DFT results

Crystal  Symmetry  System  Functional  Remark  V/N [Å³ per atom]
SnSiO4  P21  -0.5% biaxial strain in the (010) plane  rigid-ion Morse (force field)  doubtful: it relaxed to a cell whose proportions differ from the given one's by over 8%  14.4